First-principles data

crystal, space group, functional, intensity reflection coefficient at 450 nm [%], intensity reflection coefficient at 550 nm [%], intensity reflection coefficient at 633 nm [%], intensity reflection coefficient at 650 nm [%]
Y2Ga3Al2, Cmcm, DFT-r2SCAN, 61, 60, 61, 61
SrLaPt2Zn2, P-3m1, DFT-r2SCAN, 45, 53, 61, 61
Sc2NiIn, P4/mmm, DFT-r2SCAN, 45, 44, 41, 41
Cu2EuCaSb2, P-3m1, DFT-r2SCAN, 50, 53, 48, 47
ScTi4N5, Immm, DFT-r2SCAN, 12, 52, 77, 79
In6YLa, P4/mmm, DFT-r2SCAN, 69, 73, 73, 73
Sn4Pt3IrCa2, P-4m2, DFT-r2SCAN, 40, 61, 63, 63
In7Bi3, Cmmm, r²SCAN+rVV10, 77, 82, 84, 84